SevenNet-0 (machine-learned potential) run on Mg₃CdZn₃O₇ (Cm), V(Mg)⁰ center (site 3 of 3), 28-atom cell, from the pure elements finished: E_form = 7.8 eV
DFT (PBEsol) run on TiTaW₁₄ (Cmmm), Heᵢ⁰ center, 32-atom cell, from the pure elements (remark: doubtful: the cell isn't fully relaxed) finished: E_form = 4.8 eV
SCAN+rVV10 run on ScZrPSe (R3m), Seᵢ⁰ center, 52-atom cell, from the pure elements (remark: doubtful: it includes the strain energy of another functional's geometry) finished: E_form = 2.7 eV
hybrid DFT (HSE06) run on ZnTiNb₂O₈ (P2), Tiᵢ⁰ center, 24-atom cell, from the pure elements (remark: doubtful: it includes the strain energy of another functional's geometry) finished: E_form = -0.4 eV
r2SCAN+SOC run on Ta2NbV3N6 (P-6), neutral N vacancy, 36-atom cell, from the pure elements (remark: doubtful: it includes the strain energy of another functional's geometry) finished: E_form = 3.6 eV
DFT-LDA run on SrSe₂ (C2/c), Srᵢ⁰ center, 24-atom cell, Se-rich (remark: doubtful: it includes the strain energy of another functional's geometry) finished: E_form = 1.7 eV
MACE-MPA-0 (machine-learned potential) run on Sc₄Sn₃ (I4̄3d), Scᵢ⁰ center, 28-atom cell, Sn-rich finished: E_form = 3.3 eV
DFT (r2SCAN) run on BaMnZnF₆ (P312), V(F)⁰ center, 27-atom cell, from the pure elements finished: E_form = 5.7 eV
rVV10 run on r-BN (R3m), B(N)⁰ center, 64-atom cell, B-rich finished: E_form = 4.2 eV
DFT (PBEsol) run on TaNb₅As₂P₄ (Cm), Ta(Nb)⁰ center (site 4 of 5), 36-atom cell, from the pure elements finished: E_form = 0.2 eV
rev-vdW-DF2 run on TaSn₄S₇Se₃ (P3m1), V(Se)⁰ center (site 2 of 3), 45-atom cell, from the pure elements (remark: doubtful: it includes the strain energy of another functional's geometry) finished: E_form = 0.8 eV
hybrid DFT (HSE06) run on NaBi₂TaO₆ (R3), V(Ta)⁰ center, 40-atom cell, from the pure elements (remark: doubtful: it includes the strain energy of another functional's geometry) finished: E_form = 14.0 eV